Calculations on the Y–H complex (Y_Al–H_i) in wurtzite aluminum nitride [No. 186] (charge 0, spin 1/2, about Cs symmetry, nucleus: N with 4 Al at 1.89 to 1.93 Å and 1 H at 2.04 Å, 2.04 Å from the atom with the most spin, mean of 2 alike) with HSE06 (remark: this charge is never the stable one) yield a ¹⁴N principal hyperfine coupling constant (smallest in magnitude) of 11.4 MHz, an intermediate-magnitude principal value of the ¹⁴N hyperfine tensor of 11.5 MHz, an A(¹⁴N) principal value (largest in magnitude) of 25.6 MHz and a core spin-polarisation contribution to the ¹⁴N Fermi contact term of -4.33 MHz.